Task: estimate the scalar-relativistic ωB97M-V result for an isolated pair of neutral Na and Os atoms (lowest electronic state found, relative to the separate atoms) (remark: not checked against measurements).
Answer: interaction energy ΔE_int at 0.6 Å 667.5 eV, interaction energy ΔE_int at 0.7 Å 386.7 eV and interaction energy ΔE_int at 0.8 Å 238.0 eV